Computed values

According to DFT (r2SCAN), In<sub>2</sub>Ti<sub>4</sub>CN [P-3m1] has a main component V<sub>zz</sub> of the EFG tensor at N of -0.31 ×10²¹ V/m², an asymmetry parameter of the electric field gradient at N of 0.00, a size of the N NMR quadrupolar coupling C<sub>Q</sub> of 0.153 MHz and a highest ν<sub>NQR</sub>(N) of 0.115 MHz.